{"formula": "NaGaO2", "sg": "Pna21", "xc": "DFT-r2SCAN", "average Na Bader charge [e]": 0.87, "average Ga Bader charge [e]": 1.91, "average O Bader charge [e]": -1.39}
{"formula": "AgPd3Se6", "sg": "P21/m", "xc": "DFT-r2SCAN", "average Ag Bader charge [e]": 0.38, "average Pd Bader charge [e]": 0.25, "average Se Bader charge [e]": -0.19}